According to r2SCAN molecular dynamics, the recoil ejection of F from the surface of OH/H-terminated Si(100)-(2×1) (one of each per dimer, all OH on the same side of the row) after replacement of 2.5 OH per nm² by F (momentum imparted along the outward normal to F lying 0.60 Å below the uppermost atom and held to the surface by 1 F-Si bond, 1.18 nm² surface cell at 0 K) (remark: not checked against measurements) has an outward kinetic energy left to the F once it has escaped (estimated after a recoil of 6.895 eV) of 0.24 eV and an outward kinetic energy left to the F once it has escaped (estimated after a recoil of 8.405 eV) of 1.98 eV.